Simulation summary

At the r2SCAN meta-GGA level, the (001) surface of CaRu2As2 (space group I4/mmm) (remark: on (001), C nearest to As, O to As and Ca) shows a barrier to splitting adsorbed CO2 in r2SCAN of 2.15 eV, a barrier to splitting gaseous CO2 in r2SCAN of 0.694 eV and a transition-state energy for splitting CO2 in r2SCAN of 0.69 eV.
According to r2SCAN meta-GGA, the (210) surface of BaPtAs (space group P213) (remark: on (210), C next to Pt, O to Ba) has a barrier to splitting adsorbed CO2 in r2SCAN of 1.36 eV, an energy of CO2's fragments side by side in r2SCAN of -0.54 eV and a transition-state energy for splitting CO2 in r2SCAN of -0.07 eV.
According to r2SCAN meta-GGA, the (011) HfZnAl surface (space group Imma) (remark: on the Hf side of (011), next to Hf) has a barrier to splitting adsorbed CO2 in r2SCAN of 0.17 eV and a transition-state energy for splitting CO2 in r2SCAN of -2.35 eV.
According to r2SCAN meta-GGA, the (011) Ba2MgCu2 surface (space group Immm) (remark: on (011), nearest to Cu and Mg) has a barrier to splitting adsorbed CO2 in r2SCAN of 0.61 eV, a transition-state energy for splitting CO2 in r2SCAN of -2.07 eV and an energy of CO2's fragments side by side in r2SCAN of -3.17 eV.
At the r2SCAN meta-GGA level, the (010) CaCuIn2 surface (space group Cmcm) (remark: on (010), C next to Ca, O to Ca and In) shows a barrier to splitting adsorbed CO2 in r2SCAN of 0.97 eV, an energy of CO2's fragments side by side in r2SCAN of -0.98 eV and a transition-state energy for splitting CO2 in r2SCAN of -0.52 eV.
According to r2SCAN meta-GGA, the (001) ZrTaN surface (space group P4/nmm) (remark: on (001), next to Zr) has a barrier to splitting adsorbed CO2 in r2SCAN of 1.47 eV, a barrier to splitting gaseous CO2 in r2SCAN of 0.305 eV and a transition-state energy for splitting CO2 in r2SCAN of 0.30 eV.
At the r2SCAN meta-GGA level, the (112) ScNiGa5 surface (space group P4/mmm) (remark: on (112), C next to Ga, O to Ga and Sc) shows a barrier to splitting adsorbed CO2 in r2SCAN of 0.42 eV and a transition-state energy for splitting CO2 in r2SCAN of 0.14 eV.